We ran DFT (r2SCAN) on Sc3Mn2CuPb3 in #38 (remark: doubtful: it includes the strain energy of another functional's geometry) and found that its mixing energy relative to ScCuPb and ScMnPb in the P-62m structure is -42.33 meV atom⁻¹.